According to r²SCAN+rVV10, Ba2P2S6 in P21/c has an energy above the ground-state hull of 0.0 meV/atom, an atomization energy per atom of 4.40 eV/atom and a mass density of 3.44 g/cm^3.